DFT results

| Formula | Case | Method | Remark | ¹¹⁵In NQCC (C_Q) [MHz] |
|---|---|---|---|---|
| amorphous ternary oxide containing indium and zinc in a mole ratio of 1 to 5 | In atom (bonded to 5 O; 2.91 Å from the defect) at interstitial H (charge +1; as a hydroxyl; nearest metals Zn at 2.3 Å, Zn at 2.4 Å, In at 2.5 Å, In at 2.7 Å and Zn at 2.9 Å) | LAK on r²SCAN geometries | such values missed their lab check, which had only other elements; a learned potential made the glass | 279 |